Computed values

PET-MAD-S 1.6 (machine-learned potential) gives Ga3AsN2 in Cmc21 (remark: without LO-TO splitting) an ω_max(Γ) of 601 cm-1.
TASK predicts that anatase TiO2 in I41/amd (+1.5% uniaxial strain along [110]) has a computed smallest direct gap of 3.237 eV. Experimentally, unstrained TiO2 (anatase, I41/amd) has a smallest direct gap of 3.5 eV.